reaction Al(Me-amd)(CH3)* → Al(Me-amd)* + CH3* on Ni(111), Me-amd: N,N'-dimethylacetamidinate; rev-vdW-DF2 (remark: this method missed its lab check); activation barrier relative to the adsorbed reactant: 0.40 eV
SiBr2N(CH3)2* → SiBrN(CH3)2* + Br* on the Si-terminated tetragonal WSi2(112) surface; RPBE//rev-vdW-DF2; activation barrier relative to the adsorbed reactant: 0.09 eV
SiClI2* dissociation into SiI2* and Cl* on the Si-terminated C49-TiSi2(021) surface (a < c < b); r2SCAN+rVV10//rev-vdW-DF2 (remark: the same calculation in rev-vdW-DF2 missed its lab check; the surface itself rearranges; an adsorbate has partly split; the barrier may be far too high, as the path may not begin at the reactant's lowest pose); activation barrier relative to the adsorbed reactant: 0.69 eV
CHCC* dissociation into CHC* and C* on the Al/Sc-terminated Al3Sc(111) surface; RPBE//rev-vdW-DF2 (remark: a much lower path may exist); activation barrier relative to the adsorbed reactant: 1.59 eV
the reaction AlH(N(CH3)3)* → Al(N(CH3)3)* + H* on Mo(110); optB88-vdW//rev-vdW-DF2 (remark: the same calculation in rev-vdW-DF2 missed its lab check); activation barrier relative to the adsorbed reactant: 0.05 eV
the reaction AlH2* → AlH* + H* on Al-terminated RuAl(100); RPBE//rev-vdW-DF2; activation barrier relative to the adsorbed reactant: 0.86 eV
dissociation of cyclo[C(CH2CH3)(SiI3)CHCHCHCH]* into cyclo[C(CH2CH3)(SiI2)CHCHCHCH]* and I* on the Ni-terminated (100) slab of δ-Ni2Si (b < a < c); optB88-vdW//rev-vdW-DF2 (remark: the same calculation in rev-vdW-DF2 missed its lab check); activation barrier relative to the adsorbed reactant: 0.34 eV; ETS relative to the gas-phase reactant: -1.70 eV
surface dissociation step AlClF* + * → AlCl* + F* on Al/Rh-terminated RhAl(110); RPBE//rev-vdW-DF2; activation barrier relative to the adsorbed reactant: 0.78 eV
dissociation of adsorbed C2H4 into adsorbed CH2CH and an adsorbed H atom on Si-terminated IrSi(011) (axes b < a < c); r2SCAN+rVV10//rev-vdW-DF2 (remark: the same calculation in rev-vdW-DF2 missed its lab check); activation barrier relative to the adsorbed reactant: 0.79 eV; ETS relative to the gas-phase reactant: -0.65 eV
H-transfer step from adsorbed CHC(CH)O to the Ru(10-15) surface, CHC(CH)O* → CHC(C)O* + H*; optB88-vdW//rev-vdW-DF2 (remark: the same calculation in rev-vdW-DF2 missed its lab check); activation barrier relative to the adsorbed reactant: 0.57 eV
splitting of CHOH* into CH* + OH* on the mixed cobalt/silicon-terminated CoSi(100) surface; r2SCAN+rVV10//rev-vdW-DF2 (remark: the same calculation in rev-vdW-DF2 missed its lab check; the slab's lower magnetic state isn't used); activation barrier relative to the adsorbed reactant: 0.77 eV
bond cleavage in HN(CH3)2* yielding N(CH3)2* + H* on ε-TaN(10-11) terminated by N atoms; r2SCAN+rVV10//rev-vdW-DF2 (remark: the same calculation in rev-vdW-DF2 missed its lab check); activation barrier relative to the adsorbed reactant: 0.87 eV; ETS relative to the gas-phase reactant: -1.22 eV
H-transfer step from adsorbed HCHO to the Rh(111) surface, HCHO* → HCO* + H*; optB88-vdW//rev-vdW-DF2 (remark: the same calculation in rev-vdW-DF2 missed its lab check); activation barrier relative to the adsorbed reactant: 0.22 eV; ETS relative to the gas-phase reactant: -0.90 eV
surface reaction SiI2N(C(CH3)(NCH3))(CH3)(ads) → Me-amd(ads) + SiI2(ads) on NiSi(111) (Ni/Si termination), Me-amd: N,N'-dimethylacetamidinate; r2SCAN+rVV10//rev-vdW-DF2 (remark: the same calculation in rev-vdW-DF2 missed its lab check; only an estimate, as no saddle converged); activation barrier relative to the adsorbed reactant: 0.56 eV
the reaction Al(N(CH3)3)* → Al* + N(CH3)3* on Al-terminated θ-CuAl2(001); RPBE//rev-vdW-DF2; activation barrier relative to the adsorbed reactant: 0.45 eV
reaction cyclo[CCCHCHCH]* → CCHCHCHC* on Ru/Si-terminated CsCl-type RuSi(110); RPBE//rev-vdW-DF2; activation barrier relative to the adsorbed reactant: 0.95 eV